Calculated properties

compound & symmetry & functional & shear modulus of elasticity [GPa] & modulus of elasticity [GPa] \\
\hline
monoclinic Hf2Se3 & Cc, #9 & r2SCAN+rVV10 & 48 & 120 \\